[Boltzmann equation in the hybrid HSE06, with Nd's mass set to 88.9] CaNdYBeO5 (space group Pna21), temperature: 300, mass of: Nd, mass: 88.9: mean lattice thermal conductivity at 300 K by the Boltzmann equation in HSE06, with one element's mass changed = 3.85 W/(m K), lattice thermal conductivity in its best direction at 300 K by the Boltzmann equation in HSE06, with one element's mass changed = 4.21 W/(m K), lattice thermal conductivity in its worst direction at 300 K by the Boltzmann equation in HSE06, with one element's mass changed = 3.36 W/(m K), ratio of the best direction's lattice thermal conductivity to the worst's at 300 K by the Boltzmann equation in HSE06, with one element's mass changed = 1.25, mean lattice thermal conductivity with one isotope of each element at 300 K by the Boltzmann equation in HSE06, with one element's mass changed = 3.88 W/(m K), mean width of the phonons, as a share of their frequency, at 300 K by the Boltzmann equation in HSE06, with one element's mass changed = 2.04 %
[r²SCAN] A15 Nb3Sn (space group #223), (221) surface plane: surface energy = 2.07 J/m²
[TASK] monoclinic K4CdO3 (space group #9): calculated excess of the least direct gap over the band gap in TASK = 0.00 eV
[r²SCAN] Ti4Os5Al (space group P4/mmm), (215) surface: work function = 4.06 eV